Calculated properties

Cmcm DyCl₃(010) on top of P6₃/m Ca₅P₃O₁₂F(101̄1); r2SCAN+rVV10 with HSE06 band edges (remark: 4f levels left out); valence band offset of DyCl₃ with respect to Ca₅P₃O₁₂F: -0.89 eV; conduction band offset of DyCl₃ with respect to Ca₅P₃O₁₂F: -3.65 eV
P4/nmm Ta₂Se(001)/I4/mmm Rb₂CaH₄(001); r2SCAN+rVV10 (remark: this method failed a lab check: work of separation); work of separation per unit area: 0.27 J/m2
P4/mmm TiAlN₂(001) [rock salt (100)] on F4̄3m CdSe(110); r2SCAN+rVV10 with HSE06 band edges (remark: this method failed a lab check: a barrier's change between two metals on one substrate); electron injection barrier: -0.27 eV; hole injection barrier: 1.66 eV
Fm3̄m SrSe(100)/P4̄m2 AlInP₂(100) [zincblende (110)]; r2SCAN+rVV10; work of separation per unit area: 0.42 J/m2; d_min (film–substrate): 2.48 Å; interface dipole: -1.43 eV
Fm3̄m CaF₂(111)/P6₃/mmc BN(0001); r2SCAN+rVV10; work of separation per unit area: 0.28 J/m2; d_min (film–substrate): 2.92 Å; interface dipole: 0.31 eV
W in place of Ti at the interface of TiN(001) on Si(001), 1.35×10¹⁴ per cm²; DFT-r2SCAN (remark: the contact is strongly strained; an idealized interface; this method failed its lab check); energy on the Ti site in the first atomic layer of TiN relative to the main interface site: 0.00 eV; energy for Ti-site substitution in the TiN interior with respect to the main interfacial site: 0.93 eV
a-Dy₀.₉Zr₀.₁O₁.₅₅ gate dielectric on InSb; DFT-r2SCAN (remark: a learned potential made the glass; this method failed its lab check); dielectric layer mass density: 7.903 g/cm3; optical permittivity of the dielectric: 3.871
NiSi₂/Si(110) contact, with Ge segregation; DFT-r2SCAN; interfacial energy per unit area (γ_int): 0.89 J/m2